DFT results

Crystal & Space group & Functional & Mean atomic volume [Å3/atom] \\
\hline
Cs$_2$SrPb$_2$Se$_4$ & C2/m, monoclinic & PBEsol & 35 \\